Computed values

HSE06 gives TiBr2Cl2 (P2) (remark: doubtful: it includes the strain energy of another functional's geometry) an energy relative to the composition-weighted average of TiCl4 and TiBr4 in their P2/c forms of 1.788 meV/atom.